According to r2SCAN+rVV10, SiH3(NiPr2) adsorbed on hydroxylated m-HfO2(001), 7.6 bridging OH nm⁻² (molecular adsorption, coverage 0.95 nm⁻²) has a d_min(H_ads-Hf_surf) of 2.00 Å, a d_min(Si_ads-O_surf) of 1.72 Å, a shortest H-bond distance r(H···N), surface O-H donor of 1.70 Å, a largest change in Si–H bond distance upon adsorption of 0.256 Å, a largest change in Si–N bond distance upon adsorption of 0.051 Å and a largest change in C–N bond distance upon adsorption of 0.025 Å.